Computed values

tetragonal MnPb$_{2}$ (I4/mcm, tetragonal) by LDA → magnetic moment 0.00 μB per atom
R-Nb$_{2}$O$_{5}$, under uniaxial strain of -3% in the [001] direction by HISS (remark: without LO-TO splitting) → highest zone-center phonon 849 cm⁻¹; vs experiment: unstrained Nb2O5 (N, C2/m): highest zone-centre phonon = 995 cm⁻¹ (298 K)
tetragonal Ga$_{4}$NAs$_{2}$Sb (I$\bar{4}$, tetragonal) by r²SCAN → volume 20.6 Å³ per atom
KNaLi2Te2 (P4mm) by WC → hole mass (harmonic mean over directions) 0.543 m_e